crystal, system, functional, remark, onset of the O K-edge absorption (where the cross-section reaches 0.25 Mb) [eV], centroid of the O K-edge absorption (over 528 to 548 eV) [eV], peak energy of the O K-edge absorption (the only peak) [eV]
"InGaZnO₄ (amorphous, quench rate = 3 K/ps)", "O atom (of a hydroxyl; neighbours In at 2.11 Å (which has 6 O), In at 2.14 Å (6 O); H at 0.980 Å; 0.98 Å from the defect) at interstitial H (charge +1; as a hydroxyl; nearest metals In at 2.6 Å, Zn at 2.6 Å, In at 2.6 Å, Ga at 2.7 Å and Zn at 2.9 Å), 1 eV broadening, energy scale calibrated to ZnO's measured peak", r²SCAN with half a core hole, such values missed their lab check; a learned potential made the glass; includes a lasting rearrangement of the glass, 533.18, 539.89, 539.6